Formula  Symmetry  Functional  Frequency of the lowest Γ-point optical mode (negative values denote imaginary frequencies) [1/cm]  ε∞ (isotropic average)  Polarization-averaged long-wavelength refractive index  ne − no
Ag1 F2 H1  P6_3/mmc, no. 194  DFT-PBEsol  24.17  2.481  1.575  0.019
Ca2 F2 Li2 Se1 Te1  P4mm, no. 99  DFT-PBEsol  84.89  4.863  2.205  -0.197